{"compound": "L12 AgAu3", "method": "r²SCAN", "field gradient Vzz (Au) [×10²¹ V/m²]": -4.25, "field gradient's asymmetry (Au)": 0.00, "quadrupole coupling size (Au) [MHz]": 56.2, "highest NQR line (Au) [MHz]": 28.1}
{"compound": "KNaOsCl6", "space_group": "P312", "method": "r2SCAN+rVV10", "field gradient Vzz (Os) [×10²¹ V/m²]": -36.2, "field gradient's asymmetry (Os)": 0.83, "quadrupole coupling size (Os) [MHz]": 752, "highest NQR line (Os) [MHz]": 417}
{"compound": "Y4AuS3", "space_group": "Cmmm", "method": "r²SCAN", "field gradient Vzz (Au) [×10²¹ V/m²]": 23.6, "field gradient's asymmetry (Au)": 0.54, "quadrupole coupling size (Au) [MHz]": 312, "highest NQR line (Au) [MHz]": 163}
{"compound": "SrNi3Ir2", "space_group": "Cmcm", "method": "r²SCAN", "field gradient Vzz (Ir) [×10²¹ V/m²]": -12.1, "field gradient's asymmetry (Ir)": 0.64}
{"compound": "Sc2Pt2Zn", "space_group": "Immm", "method": "r²SCAN", "field gradient Vzz (Pt) [×10²¹ V/m²]": 34.4, "field gradient's asymmetry (Pt)": 0.50}
{"compound": "Zr3CoIr2Al3", "space_group": "P-62m", "method": "r²SCAN", "field gradient Vzz (Ir) [×10²¹ V/m²]": 41.1, "field gradient's asymmetry (Ir)": 0.00, "quadrupole coupling size (Ir) [MHz]": 811, "highest NQR line (Ir) [MHz]": 406}
{"compound": "Co2AuSn4", "space_group": "R-3m", "method": "r²SCAN", "field gradient Vzz (Au) [×10²¹ V/m²]": -31.3, "field gradient's asymmetry (Au)": 0.00}
{"compound": "Ba3Pt2Au3", "space_group": "Cmcm", "method": "r²SCAN", "field gradient Vzz (Pt) [×10²¹ V/m²]": 24.1, "field gradient's asymmetry (Pt)": 0.20}